compound  space group  case  method  remark  result
a free-standing (112) film of 6 cation layers cut from anatase (I41/amd) TiO2  -  with 1 HF taken up on each face per 29 Å² cell  r2SCAN+rVV10  not checked against measurements  mean bond length in cation layer 1 (counted from the surface, mean of both faces) 1.890 Å; mean bond length in cation layer 2 (counted from the surface, mean of both faces) 1.941 Å; mean bond length in cation layer 3 (counted from the surface, mean of both faces) 1.945 Å
amorphous ZrO2 on amorphous SiO2  -  Zr atom (bonded to 8 O at 2.04 to 2.53 Å; 2.1 Å into the amorphous ZrO2 from the interface) in a stack  HSE06 ΔSCF  atoms' shifts narrowly missed their lab check; one small model of the interface  core-level Zr 3d binding-energy shift (relative to the mean line inside the amorphous ZrO2) 0.33 eV
intermediate complex on the reactant side of the transition state for the gas-phase insertion TaBr5 + SiH2 → Ta(SiH2Br)Br4  -  total electron spin 0  ωB97X-D3(BJ)  -  entropy at 298 K and 1 bar relative to the separated reactants -149.8 J/(mol K); Ta-H distance (additional bond between the two reactants) 1.94 Å; Ta-H Mayer bond order (additional bond between the two reactants) 0.40; total Hirshfeld charge on the first reactant's atoms 0.07 e
NiSi (nickel monosilicide)  Pnma, no. 62  Sn solute, element-rich limits at μi = μi(pure element) or where a vacancy formation energy reaches zero, other compounds neglected  RPBE on r2SCAN geometries  the same calculation in r2SCAN missed its lab check; this route is in doubt  equilibrium activation energy of diffusion by Si vacancies, from its most stable site (Ni-rich) 1.62 eV; equilibrium activation energy of diffusion by Si vacancies, from its most stable site (Si-rich) 2.55 eV
gas-phase reaction Sn(NEt2)2 → SnH(NEt2) + EtN=CHMe  -  -  ωB97M-V//PBE0-D3(BJ)  not checked against measurements  reaction enthalpy at 298 K 100.5 kJ/mol; Gibbs energy of reaction at 298 K and 1 bar 42 kJ/mol; Gibbs energy of reaction at 500 K and 1 bar -1 kJ/mol; Gibbs energy of reaction at 700 K and 1 bar -43 kJ/mol
RhCl* → Rh* + Cl* step on the mixed Al–Rh-terminated RhAl(110) slab  -  -  optB88-vdW//rev-vdW-DF2  the same calculation in rev-vdW-DF2 missed its lab check  activation barrier from the adsorbed reactant 0.10 eV
bare Ru(0001)  -  reaction HfCp(NMe2)3 → Hf(C5H5)(NMe2)2* + NMe2* (HfCp(NMe2)3 = (cyclopentadienyl)tris(dimethylamido)hafnium) at a full inhibitor layer of trimethoxy(propyl)silane (bound by Si(nPr)(OMe)3 → SiC6H15O3* + ½ H2; 1.9 per nm²), 1.57 nm² cell, gas at 10 Pa  transition-state theory on rev-vdW-DF2//r2SCAN+rVV10  not checked against measurements; a product has no bond to the surface, and might desorb; the inhibitors move aside, over an unknown barrier; the product can fall back, so it assumes a further step that takes 1 s; with estimated vibrations  log10 of the net rate per site in s⁻¹, ignoring competing reactions (150 °C) -36.9; log10 of the net rate per site in s⁻¹, ignoring competing reactions (250 °C) -33.8; log10 of the net rate per site in s⁻¹, ignoring competing reactions (350 °C) -31.6
gas-phase ligand exchange between MoCl4 and Al(N(CH3)2)3 to form Mo(N(CH3)2)Cl3 and Al(N(CH3)2)2Cl  -  -  r2SCAN-D4//ωB97X-D3(BJ)  not checked against measurements  reaction enthalpy at 298 K -69.4 kJ/mol
amorphous InGaZnO4 cooled from the melt at 3 K/ps  -  O atom (bonded to 1 In and 2 Ga at 1.83 to 2.14 Å), quenched structure 7, no defects  LAK on r2SCAN geometries  such values missed their lab check; a learned potential made the glass  quadrupole coupling C_Q of ¹⁷O 5.26 MHz
planar-constrained hexagonal h-Ga0.75Sc0.25N with 4.17% of the cations replaced by La  -  σ = 0, single SQS configuration, Ga34Sc12La2N48  LDA  not checked against measurements  energy relative to the wurtzite phase 246.9 meV per formula unit
overlayer of AlCl on Al-terminated Al3Ta(110)  -  surface cell area 1.4 nm²  optB88-vdW//rev-vdW-DF2  not checked against measurements; at best metastable in rev-vdW-DF2  mean adsorption energy per adsorbate (negative if bound) (0.7 per nm²) -1.41 eV; mean adsorption energy per adsorbate (negative if bound) (7.2 per nm²) -1.83 eV; mean adsorption energy per adsorbate (negative if bound) (10.8 per nm²) -1.61 eV; mean adsorption energy per adsorbate (negative if bound) (11.5 per nm²) -1.50 eV
gaseous ZrF4(NHMe2)  -  name: (dimethylamine)tetrafluorozirconium  B2GP-PLYP-D3(BJ)//ωB97X-D3(BJ)  not checked against measurements; the ion is at best metastable; a dipole-bound anion wouldn't show in this basis  adiabatic electron affinity -0.17 eV